Calculated properties

With r2SCAN+D3(BJ)-ATM, we obtain for SrSiTeO6 (P-6c2) a minimum optical phonon frequency ω_min at the Γ point (imaginary modes negative) of 66.07 1/cm, an orientationally averaged electronic relative permittivity ε_r,∞ of 3.139, an orientationally averaged refractive index in the long-wavelength limit of 1.772 and an optical anisotropy Δn (n_e − n_o) of -0.134.

With GGA-PBEsol, we obtain for hexagonal KLaSe2 (P6_3/mmc, No. 194) a minimum optical phonon frequency ω_min at the Γ point (imaginary modes negative) of 30.93 1/cm, an orientationally averaged electronic relative permittivity ε_r,∞ of 5.438, an orientationally averaged refractive index in the long-wavelength limit of 2.332 and an optical anisotropy Δn (n_e − n_o) of -0.324.

With N12, we obtain for cubic tin(IV) oxide (Pa-3, No. 205) (uniaxially strained by +1% along [111]) a minimum optical phonon frequency ω_min at the Γ point (imaginary modes negative) of 91.66 1/cm.

Calculations on Ta2NbCN2 (Cm) with PET-MAD-S 1.6 (machine-learned potential) yield a minimum optical phonon frequency ω_min at the Γ point (imaginary modes negative) of 144.2 1/cm.

With r²SCAN, we obtain for Rh3Pt3Au2Zn4 (I4/mmm) (-2.4% uniaxial strain along [001]) a minimum optical phonon frequency ω_min at the Γ point (imaginary modes negative) of 67.83 1/cm.

With PET-MAD-S 1.6 (machine-learned potential), we obtain for orthorhombic Cs2PdF3Cl (Amm2, No. 38) a minimum optical phonon frequency ω_min at the Γ point (imaginary modes negative) of 54.39 1/cm.

With MACE-MPA-0 (machine-learned potential), we obtain for tetragonal YRe2Ga2C (P4/mmm, No. 123) (constrained to the YMn2Ga2C lattice) a minimum optical phonon frequency ω_min at the Γ point (imaginary modes negative) of 64.74 1/cm.

With PET-OMat-S (machine-learned potential), we obtain for Pd2NiGa (P4/mmm) a minimum optical phonon frequency ω_min at the Γ point (imaginary modes negative) of 101.4 1/cm.

Calculations on orthorhombic perovskite bismuth indate (Pna2_1, No. 33) ((001) plane strained biaxially by +2.4%, remaining dimensions unchanged) with GGA-PBEsol yield a minimum optical phonon frequency ω_min at the Γ point (imaginary modes negative) of 38.11 1/cm, an orientationally averaged electronic relative permittivity ε_r,∞ of 6.194 and an orientationally averaged refractive index in the long-wavelength limit of 2.489.

Calculations on SrAsH (P21/m) (-0.8% biaxial strain in the (010) plane) with HSE yield a minimum optical phonon frequency ω_min at the Γ point (imaginary modes negative) of 63.26 1/cm.

Calculations on orthorhombic LaPd4Zn (Cmmm, No. 65) with PET-OMat-S (machine-learned potential) yield a minimum optical phonon frequency ω_min at the Γ point (imaginary modes negative) of 51.30 1/cm.

With GGA-PBEsol, we obtain for Mn3CdN (Pm-3m) (on the lattice of Mn3ZnN) a minimum optical phonon frequency ω_min at the Γ point (imaginary modes negative) of 124.1 1/cm.

Calculations on AlB4N5 (Imm2) (at 3 GPa) with r²SCAN yield a minimum optical phonon frequency ω_min at the Γ point (imaginary modes negative) of 307.0 1/cm, an average lattice thermal conductivity at room temperature of 201.9 W/(m·K) and an isotopically pure lattice thermal conductivity κ_pure at room temperature, averaged over x, y and z of 231.2 W/(m·K).

With LDA+SOC, we obtain for cubic PtPb2 (Fm-3m, No. 225) (constrained to the PtIn2 lattice) a minimum optical phonon frequency ω_min at the Γ point (imaginary modes negative) of 134.7 1/cm.

With SevenNet-l3i5 (machine-learned potential), we obtain for monoclinic ScNbSe4 (P2/c, No. 13) a minimum optical phonon frequency ω_min at the Γ point (imaginary modes negative) of -28.23 1/cm.

With MACE-MPA-0 (machine-learned potential), we obtain for rhombohedral MnCo2Sn4 (R-3m, No. 166) a minimum optical phonon frequency ω_min at the Γ point (imaginary modes negative) of 59.14 1/cm.